Computed values

| Crystal | Symmetry | System | Functional | Result |
|---|---|---|---|---|
| beryllium telluride (BeTe) | F-43m | (110) slab, slab thickness = 5.9 Å | GGA-PBEsol | mean nearest-neighbour (NN) spacing 2.382 angstrom; film thickness (nucleus to nucleus) 4.279 angstrom; shortest nearest-neighbor distance 2.368 angstrom |
| ordered Hf0.5Ti0.5O2 | P2/c | (001) slab, slab thickness = 7.6 Å | GGA-PBEsol | mean nearest-neighbour (NN) spacing 1.939 angstrom; film thickness (nucleus to nucleus) 5.976 angstrom; shortest nearest-neighbor distance 1.884 angstrom |
| PbSiGe2 | R3m | (11-20) slab, slab thickness = 4.2 Å | GGA-PBEsol | mean nearest-neighbour (NN) spacing 2.470 angstrom; film thickness (nucleus to nucleus) 3.074 angstrom; shortest nearest-neighbor distance 2.376 angstrom |
| Ni3Al4 | C2/m | (001) slab, slab thickness = 6.2 Å | GGA-PBEsol | mean nearest-neighbour (NN) spacing 2.395 angstrom; film thickness (nucleus to nucleus) 4.918 angstrom; shortest nearest-neighbor distance 2.329 angstrom |
| Ga2AlAs3 | Imm2 | (010) slab, slab thickness = 6.0 Å | GGA-PBEsol | mean nearest-neighbour (NN) spacing 2.454 angstrom; film thickness (nucleus to nucleus) 4.481 angstrom; shortest nearest-neighbor distance 2.442 angstrom |
| AgCu2Sn | Cmcm | (001) slab, slab thickness = 8.8 Å | GGA-PBEsol | mean nearest-neighbour (NN) spacing 2.677 angstrom; film thickness (nucleus to nucleus) 6.878 angstrom; shortest nearest-neighbor distance 2.661 angstrom |
| ordered CdSe0.2Te0.8 | R3m | (11-20) slab, slab thickness = 9.2 Å | GGA-PBE | mean nearest-neighbour (NN) spacing 2.761 angstrom; film thickness (nucleus to nucleus) 7.549 angstrom; shortest nearest-neighbor distance 2.621 angstrom |
| WSSe | R3m | nanosheet, 2-layer | PBE+D3(BJ) | mean nearest-neighbour (NN) spacing 2.454 angstrom; thickness between the outermost atoms 9.474 angstrom; average layer-to-layer distance 6.212 angstrom |
| TiAu3 | I4/mmm | (100) slab, slab thickness = 6.4 Å | GGA-PBE | mean nearest-neighbour (NN) spacing 2.792 angstrom; film thickness (nucleus to nucleus) 4.423 angstrom; shortest nearest-neighbor distance 2.730 angstrom |
| CoAgAl2 | P4/mmm | (110) surface, 8.0 Å film | GGA-PBEsol | mean nearest-neighbour (NN) spacing 2.488 angstrom; film thickness (nucleus to nucleus) 6.207 angstrom; shortest nearest-neighbor distance 2.328 angstrom |
| HfO2 | - | (100) film, about 12 Å thick, with S for the outermost O | GGA-PBEsol | mean nearest-neighbour (NN) spacing 2.088 angstrom; thickness between the outermost atoms 12.50 angstrom; distance from a substituted site to the nearest host atom in the film 2.404 angstrom |
| PtNiGeSi | P21/m | (010) slab, slab thickness = 7.2 Å | GGA-PBE | mean nearest-neighbour (NN) spacing 2.333 angstrom; film thickness (nucleus to nucleus) 5.708 angstrom; shortest nearest-neighbor distance 2.263 angstrom |